Crystal & Case & Theory & Remark & Outward displacement Δz of the aluminum atom [angstrom] & Remaining back-bond count of the Al atom to the surface \\
\hline
amorphous Al2O3 with an unpassivated surface & top Al atom (originally bonded to 3 O) carrying 1 acnac (the surface has 1 H on its O atoms; acnac = 4-iminopent-2-en-2-olate), simulation cell with a 1.11 nm² cross-section parallel to the surface & r²SCAN+rVV10 & one patch of a glass that a learned potential made & -1.03 & 4 \\